DFT-r2SCAN predicts that the Mo Σ5(310) grain boundary has a grain-boundary energy γ$_{GB}$ of 1.835 J m-2, a grain boundary expansion of 0.254 Å and a specific resistance AR of 0.64 fΩ m².